DFT results

1. orthorhombic titanium(IV) selenide (TiSe2) (space group Pca21, no. 29): GGA-PBEsol formation energy per atom -0.96 eV atom⁻¹
2. MgAg2Zn (space group Fm-3m): GGA-PBEsol formation energy per atom -0.17 eV atom⁻¹
3. TiSiO4 (space group P63mc): r²SCAN formation energy per atom -3.13 eV atom⁻¹
4. cubic CsLi3Ta4S12 (space group Im-3, no. 204): HSE formation energy per atom -1.02 eV atom⁻¹